KLaFeO₄ (space group #129) was studied in r²SCAN+U, where its largest atomic moment equals 3.08 μB, its magnetisation equals 0.00 T and its lead of parallel spins over the best other order equals -7 meV per magnetic atom.

Within r²SCAN+U, Rb2InCrF6 (space group Fm-3m) is found to have a largest atomic moment of 2.43 μB, a magnetisation of 0.00 T and a lead of parallel spins over the best other order of -2 meV per magnetic atom.

Within r2SCAN, Mn₃NiPt₂Sb₃ (space group #44) is found to have a largest atomic moment of 4.03 μB, a magnetisation of 0.84 T, a size of the spin polarisation at Fermi level of 43 % and a lead of parallel spins over the best other order of 128 meV per magnetic atom.

K3MnO3 (space group P21/c) was studied in r²SCAN+U, where its largest atomic moment equals 3.11 μB, its magnetisation equals 0.00 T and its lead of parallel spins over the best other order equals -28.3 meV per magnetic atom.

U3O8 (space group C2/m) was studied in r²SCAN+U, where its largest atomic moment equals 0.87 μB, its magnetisation equals 0.00 T and its lead of parallel spins over the best other order equals -1 meV per magnetic atom.

Within r2SCAN, NaMnTe2 (space group P-3m1) (remark: the magnetic order is undecided) is found to have a largest atomic moment of 4.16 μB, a magnetisation of 0.43 T, a size of the spin polarisation at Fermi level of 99 % and a lead of parallel spins over the best other order of 3 meV per magnetic atom.

Within r2SCAN, KCr₃O₂N₂ (space group #166) (remark: the magnetic order is undecided) is found to have a largest atomic moment of 2.41 μB, a magnetisation of 0.42 T and a lead of parallel spins over the best other order of -171 meV per magnetic atom.

Within r2SCAN, Fe₂Co₅Ir (space group #139) is found to have a largest atomic moment of 3.07 μB, a magnetisation of 2.04 T, a size of the spin polarisation at Fermi level of 57 % and a lead of parallel spins over the best other order of 167 meV per magnetic atom.

Ca₂MnTeO₆ (space group #225) was studied in r²SCAN+U, where its largest atomic moment equals 4.07 μB, its magnetisation equals 0.00 T and its lead of parallel spins over the best other order equals -54 meV per magnetic atom.

Within r²SCAN+U, MgV₂F₆ (space group #4) is found to have a largest atomic moment of 2.25 μB, a magnetisation of 0.00 T and a lead of parallel spins over the best other order of -35 meV per magnetic atom.

ScCoAs (space group #62) was studied in r2SCAN, where its largest atomic moment equals 1.15 μB, its magnetisation equals 0.24 T, its size of the spin polarisation at Fermi level equals 30 % and its lead of parallel spins over the best other order equals 39 meV per magnetic atom.

Within r²SCAN+U+rVV10, FeTiI₄ (space group #164) is found to have a largest atomic moment of 3.64 μB, a magnetisation of 0.00 T and a lead of parallel spins over the best other order of -7 meV per magnetic atom.